Computed values

According to r2SCAN+rVV10//rev-vdW-DF2, the surface step CpRh(cod)* + O* → CpRh(cyclo[CH$_{2}$CH$_{2}$CHCHCH$_{2}$CHCHCH])* + OH* on the Rh(100) surface (cod: 1,5-cyclooctadiene) (remark: the same calculation in rev-vdW-DF2 missed its lab check; a lower path, on which other bonds change too, may exist) has an activation energy relative to the separately adsorbed reactants of 1.69 eV.